First-principles data

Compound; Space group; Case; Method; Energy difference ΔE with respect to the unstrained lattice [meV per atom]; avg. in-plane stress (+ = tension) [GPa]
Cu4Al; P213; +2% biaxial strain in the (110) plane, other dimensions held; PET-OMAD-S (machine-learned potential); 8.527; 5.378